[HISS] Ba5Mg [P4/mmm], (110) surface, 12.3 Å film: electron work function = 2.37 eV
[PBEsol] monoclinic Mg2SnGeN4 [Pc], magnesium-site copper (Cu(Mg)) (site 1 of 2), 12.5% Cu-doped: cell spin magnetic moment = 0.999 μB, max. atomic spin moment ms = 0.455 μB
[PBEsol] monoclinic Ru3OsTe4Se4 [C2/m]: heat of formation = -0.29 eV atom⁻¹
[r2SCAN+SOC] tetragonal MgLa2Sn9 [P4/mmm], neutral magnesium antisite on the lanthanum site (Mg(La)), relative to the pure elements, supercell of 24 atoms: energy of formation = 2.57 eV
[HSE06] tetragonal ZrTi2TaGe2 [P4mm], neutral tantalum vacancy (V(Ta)), relative to the pure elements, supercell of 24 atoms (remark: doubtful: it includes the strain energy of another functional's geometry): energy of formation = 3.12 eV
[r2SCAN] Ti3SiO8 [Pm], neutral Si interstitial, 24-atom cell: maximum host-atom displacement Δr_max = 0.656 Å
[PBEsol] tetragonal Sr2MgIr4Sb3 [P-4m2], antimony-site lead (Pb(Sb)) (5-fold site), 1 out of 12: mean density of states in a window of roughly ±0.4 eV centred on EF = 0.497 states/eV per atom
[HSE06] monoclinic Na2CN2 [C2/m]: calculated electronic band gap = 4.38 eV
[HSE06] tetragonal W5Ir4Ni(101) slab [P4/mmm], thickness t = 10.8 Å: mean density of states in a window of roughly ±0.2 eV centred on EF = 0.526 states/eV per atom
[PBEsol] hexagonal CsY2TlSe4 [P-6m2]: bulk modulus B0 = 41 GPa
[r2SCAN] B20 CoSi [P213], cobalt-site vanadium, 1 out of 16: substitutional energy = 1.20 eV
[SG4] tetragonal WPt6In [P4/mmm], neutral indium antisite on the platinum site (In(Pt)) (next to 4 In and 8 Pt), 32-atom supercell: mean density of states in a window of roughly ±0.4 eV centred on EF = 0.672 states/eV per atom
[r2SCAN] tetragonal YScCu2 [P4/mmm]: calculated electronic band gap = 0.00 eV
[BEEF-vdW] monoclinic LaCoC2 [Cc], cobalt-site manganese (Mn(Co)), 1 out of 8: cell spin magnetic moment = 1.999 μB, max. atomic spin moment ms = 2.018 μB
[PET-OMat-S (machine-learned potential)] tetragonal CrRu5Si4 [P4/mmm] (remark: not the ground state): elastic modulus C44 = 97.50 GPa, polycrystalline Poisson's ratio ν (Hill average) = 0.289, longitudinal wave velocity of the polycrystalline aggregate = 6.704 km/s, transverse elastic wave velocity in the polycrystal = 3.653 km/s, elastic-constant Debye temperature TD = 519.6 K
[MACE-MPA-0 (machine-learned potential)] MgPtIn4 [I4/mcm]: modulus of rigidity (Hill average) = 24.48 GPa, Hill Young's modulus EH = 64.58 GPa, elastic modulus C11 = 88.45 GPa, elastic modulus C12 = 42.01 GPa, elastic modulus C13 = 42.20 GPa, elastic modulus C33 = 106.5 GPa
[HSE12s] Mg2C [Fm-3m], (111) surface, 15.7 Å film: VBM depth below vacuum = 3.22 eV
[PBEsol] SrCu2B2O6 [I4/mcm], Ge substituting for B, 1 in 8 (remark: not the ground state): calculated highest occupied to lowest unoccupied eigenvalue gap = 0.048 eV
[r2SCAN+D4] tetragonal K4InBr5 [I4/m]: atomic volume = 36.2 A^3/atom
[LDA] monoclinic CrPd3Au2 [P2/m], palladium-site silver (Ag(Pd)) (next to 6 Au, 2 Cr and 4 Pd), 1 out of 12: mean density of states in a window of roughly ±0.4 eV centred on EF = 0.814 states/eV per atom, cell spin magnetic moment = 0.000 μB, max. atomic spin moment ms = 3.150 μB
[LDA] orthorhombic Sc2S3(010) slab [Fddd], thickness t = 7.7 Å: electron affinity = 4.67 eV
[r2SCAN] monoclinic FeCoPd4Ni5 [Cm]: magnetic moment = 0.92 Bohr magnetons per atom
[HSE12] tetragonal NbW8(100) slab [I4/mmm], thickness t = 4.8 Å: electron work function = 3.75 eV
[PBEsol] orthorhombic Sr4SnSiO8 [F222]: transverse elastic wave velocity in the polycrystal = 2.512 km/s, elastic-constant Debye temperature TD = 331.4 K
[rMS-RPBEl] orthorhombic Sc2Cu2Sn(110) slab [Cmmm], thickness t = 11.9 Å: electron work function = 3.17 eV
[r2SCAN] rhombohedral In7Te10 [R32], tellurium-site lead (Pb(Te)) (site 4 of 5), 1 out of 20: mean distance between the dopant and its 3 nearest neighbours = 2.986 Å, lattice volume change on a per-atom basis = -1.431 %
[HSE06] Sc5GeS5, (100) film, about 11 Å thick (on the ordered crystal's own axes), with In for the outermost Sc: mean density of states in a window of roughly ±0.2 eV centred on EF = 0.073 states/eV per atom
[PBEsol] monoclinic Y2NiF8 [C2/m]: max. atomic spin moment ms = 1.677 μB
[r2SCAN] monoclinic BaSbO3 [C2/m]: mass density = 6.705 g/cm³, mean distance to the closest neighbouring atom = 2.196 Å, lattice parameter a = 10.37 Å, length of lattice vector b = 5.986 Å, cell length c = 6.005 Å, conventional unit-cell parameter β = 125.3 deg
[rSCAN] La2Au4CuGa3 [P-4m2] (remark: doubtful: it includes the strain energy of another functional's geometry): heat of formation = -0.67 eV atom⁻¹
[r2SCAN] ZrS2Br2, sulfur-site antimony (Sb(S)) (site 1 of 2) in a sheet, 8.33% Sb-doped (remark: doubtful): electron affinity = 5.03 eV
[r2SCAN] Ca2Ni3AlSi4 [P-4m2], neutral Ni vacancy (5-fold site), 30-atom cell, from the pure elements: energy of formation = 1.88 eV